DFT results

A neutral silver-on-iridium antisite in CuAg3Co3Ir (P-4m2, tetragonal) (32-atom host supercell, chemical potentials taken from the elemental phases) was studied in PET-OMat-S (machine-learned potential), where its formation energy equals -0.66 eV. GeCr2VSe6 (R3, rhombohedral) was studied in PBEsol+DMFT, where its largest lasting moment of a d shell in the paramagnet equals 3.276 μB and its largest instantaneous moment of a d shell equals 3.499 μB. Within HSE06, a neutral silicon self-interstitial in NbZrSi2As2 (P4mm, tetragonal) (24 atoms per supercell) is found to have a density of states within about 0.4 eV of the Fermi level of 0.254 states/eV per atom. Within r2SCAN+SOC, substitutional tin on the aluminum site in AlGa4Co (I4/mcm, tetragonal) (substituted fraction x = 1/4) is found to have a density of states within about 0.4 eV of the Fermi level of 0.330 states/eV per atom. Within r2SCAN, a neutral V vacancy (10-fold site) in TiV2WSi8 (P2) (36-atom cell) is found to have a mean outward shift of the defect site's first shell of neighbours of -0.027 Å and a largest shift of a host atom of 0.126 Å. The (001) surface plane of PtRh5Cr6 (Immm, orthorhombic) (5.6 Å thick film) was studied in r2SCAN (remark: doubtful), where its work function equals 4.56 eV. Fe2CoNi4 (R3m) was studied in PBEsol, where its lattice constant a equals 2.458 Å and its lattice constant c equals 42.49 Å. Within PBEsol, Cd substituting for Al in purple plague (AuAl2) (Fm-3m) (1 in 16) is found to have a substitution energy of 0.84 eV.